Calculations on Cu2Ir2Ce3Si4 in Immm, orthorhombic with DFT (r2SCAN) yield an energy of formation of -0.87 eV/atom.
Calculations on Sc8P4Se3 in C2/m, monoclinic with DFT (r2SCAN) yield an energy of formation of -1.67 eV/atom.
With DFT (r2SCAN), we obtain for Na2Pb(BO3)2 in R-3 an energy of formation of -2.04 eV/atom.
With r2SCAN+rVV10, we obtain for SnLa2N in Cccm, orthorhombic an energy of formation of -1.13 eV/atom.
Calculations on CrLiO3F in C2/m, monoclinic with DFT (r2SCAN) yield an energy of formation of -2.12 eV/atom.
Calculations on La5Si3P in P63/mcm, hexagonal with DFT (r2SCAN) yield an energy of formation of -0.90 eV/atom.
With DFT (r2SCAN), we obtain for IrCa3Si3 in Cmcm, orthorhombic an energy of formation of -0.69 eV/atom.
Calculations on Pd5PtAs in P4/mmm with DFT (r2SCAN) yield an energy of formation of -0.22 eV/atom.
Calculations on In6Sr2Ba in P6/mmm, hexagonal with DFT (r2SCAN) yield an energy of formation of -0.56 eV/atom.
With DFT (r2SCAN), we obtain for In2Au2Sr in I4/mmm, tetragonal an energy of formation of -0.62 eV/atom.
Calculations on Mg2RhIn in I-4m2 with DFT (r2SCAN) yield an energy of formation of -0.38 eV/atom.
With DFT (r2SCAN), we obtain for W3ScB4 in Pmm2, orthorhombic an energy of formation of -0.51 eV/atom.
Calculations on FeIn2O4 in I41/amd with r2SCAN+U yield an energy of formation of -1.76 eV/atom.
Calculations on YLa2CaSe4 in P2/m, monoclinic with r2SCAN+rVV10 yield an energy of formation of -2.21 eV/atom.
With DFT (r2SCAN), we obtain for AgTh2P3O12 in Cc, monoclinic an energy of formation of -2.92 eV/atom.
With DFT (r2SCAN), we obtain for CsOH·2H2O in Pca21, orthorhombic an energy of formation of -1.23 eV/atom.
With r2SCAN+U, we obtain for Fe5Ba7Ge2O20 in R-3m, rhombohedral an energy of formation of -2.37 eV/atom.
With DFT (r2SCAN), we obtain for CoZrSc in Cm, monoclinic an energy of formation of -0.11 eV/atom.
Calculations on AlPt4Ni in Cmmm, orthorhombic with DFT (r2SCAN) yield an energy of formation of -0.54 eV/atom.
With DFT (r2SCAN), we obtain for AgCuIr in P4/nmm, tetragonal an energy of formation of 0.08 eV/atom.
Calculations on IrY6S5 in C2/m, monoclinic with DFT (r2SCAN) yield an energy of formation of -2.05 eV/atom.
With DFT (r2SCAN), we obtain for In5AgSc6 in P2/m, monoclinic an energy of formation of -0.49 eV/atom.
With r2SCAN+rVV10, we obtain for In5CuSe8 in F-43m, cubic an energy of formation of -0.64 eV/atom.
Calculations on VNa2RbCl6 in R3, rhombohedral with r2SCAN+U+rVV10 yield an energy of formation of -1.85 eV/atom.
With r2SCAN+U, we obtain for AgCu3Cr4O12 in Im-3 an energy of formation of -1.45 eV/atom.
With DFT (r2SCAN), we obtain for In2Zr2Hf3 in C2/m, monoclinic an energy of formation of -0.22 eV/atom.
With r2SCAN+U, we obtain for Na2Fe(PO4)F in Pbcn an energy of formation of -2.46 eV/atom.
Calculations on Ga9Mg2Sr3 in Immm, orthorhombic with DFT (r2SCAN) yield an energy of formation of -0.43 eV/atom.
With DFT (r2SCAN), we obtain for Zn2Pt5Ti in I4/mmm, tetragonal an energy of formation of -0.75 eV/atom.
With r2SCAN+rVV10, we obtain for SnAuS2 in R-3m, rhombohedral an energy of formation of -0.22 eV/atom.
With DFT (r2SCAN), we obtain for SnHgBa in P63/mmc, hexagonal an energy of formation of -0.70 eV/atom.
Calculations on WMo2Al in Ama2 with DFT (r2SCAN) yield an energy of formation of -0.20 eV/atom.